Calculated properties

DB_In (back bonds to 2 As + 1 O) near the Al₂O₃/InAs interface on the In-terminated (001) face of InAs, 0.7 Å into the InAs from interface 2, the lower cation-terminated (001) face of InAs against Al2O3, total charge 0, reaction: In• + H2O → In-OH + H | HSE06 (remark: one path at one site in one model; the released atom ends up bonded, not free; an end point may not be fully relaxed; not checked against measurements) | saddle-point energy relative to the neutral dangling bond and H₂O at infinite separation: 2.01 eV
dangling bond of N3≡Ga• type near the GaN(1-100)/SiO₂ interface, 0.7 Å into the GaN from interface 2, total charge 0, reaction: Ga• + H2O → Ga-OH + H | HSE06 (remark: one path at one site in one model; a doubtful saddle; no saddle lies above both ends; not checked against measurements) | saddle-point energy relative to the neutral dangling bond and H₂O at infinite separation: 1.59 eV